- TiO₂-II, C_O center, at the chemical potential limit most favorable to the defect: r2SCAN with HSE06 band edges (remark: further charges may be stable) charge-state +2 formation energy (EF at the VB maximum) -1.79 eV
- orthorhombic NiPd₆Al (No. 65): r2SCAN+SOC Ni orbital magnetic moment (spin quantization axis along [1 −0.02 0]) 0.072 Bohr magnetons
- monoclinic ScIrGa₂ (No. 11): DFT (r2SCAN) Vzz at the Ir nucleus 13.0 ×10²¹ V/m², ηQ(Ir) 0.32
- ZrP2O7 (Pnnm), Nb on Zr's site: r2SCAN with HSE06 band edges (remark: The perfect crystal gains by a distortion that a defect or a carrier set off in another calculation, so it is probably unstable at 0 K, and these numbers are for the undistorted form) (+/0) donor level above the valence band 3.91 eV, (+/0) donor level below the conduction band 2.16 eV, (0/-) acceptor level above the valence band 5.15 eV, (0/-) acceptor level below the conduction band 0.92 eV